[r2SCAN+rVV10//rev-vdW-DF2] AlBrI2 on the Al-terminated (110) surface of Al3Ta (remark: the same calculation in rev-vdW-DF2 missed its lab check): adsorption energy (negative if bound) = -2.70 eV, formation energy (against Al(s), HBr(g), HI(g) and H2(g)) = -5.63 eV